- europium beryllium chloride EuBeCl4 (I41/a): r²SCAN magnetic moment 1.2 μB per atom
- Na4TaO4Cl (P-1): GGA-PBE magnetic moment 0.0 μB per atom
- YCu (Pm-3m): r²SCAN magnetic moment 0.0 μB per atom
- MnCoB (Amm2): r²SCAN magnetic moment 1.5 μB per atom
- Na2B4O6(C2O4) (Pm): r²SCAN magnetic moment 0.0 μB per atom
- strontium manganese oxide Sr5Mn3O12 (R-3): r2SCAN+U magnetic moment 0.3 μB per atom
- InAsO4 (indium arsenate) (Cmcm): r2SCANh magnetic moment 0.0 μB per atom
- holmium palladium gallium germanide Ho3Pd3GaGe2 (P-62m): GGA-PBE (remark: 4f moments left out) magnetic moment 0.0 μB per atom
- Ni2RhTiO6 (R3): r2SCAN+U magnetic moment 0.3 μB per atom
- lithium europium zinc oxide LiEuZn3O5 (R3m): r²SCAN (remark: the magnetic order is undecided) magnetic moment 0.6 μB per atom
- HfNbSCl7 (C2): r2SCAN+rVV10 magnetic moment 0.0 μB per atom
- GdAl3 intermetallic (P63/mmc): r²SCAN magnetic moment 0.0 μB per atom